Calculated properties

compound; system; functional; remark; spin moment change Δms of the FM slab on coating [μB per molecule]
pristine Co(0001); ordered monolayer of the carboxylic acid C12H22O2 (R-COOH → RCOO* + ½ H2, R = undec-10-enyl), 4.76 molecules per square nanometre, with 1 in the computational cell; rev-vdW-DF2; "not checked against measurements; uncertain by about 0.2 μB"; -0.1
pristine Ni(111); ordered monolayer of the amine C12H27N (R-NH2 → RNH2*, R = dodecyl), 3.85 molecules per square nanometre, with 1 in the computational cell; BEEF-vdW on rev-vdW-DF2 geometries; "not checked against measurements; uncertain by about 0.2 μB"; -0.2